Simulation summary

DFT (r2SCAN) gives Sc2Ru3Co (R-3m) a C13 of 113.5 GPa, a C33 of 290.1 GPa, a C44 of 55.78 GPa, a highest spin moment of any atom of 1.458 μB, an element-resolved orbital moment for the most magnetic element of 0.084 μB and a Poisson's ratio (Hill) of 0.370.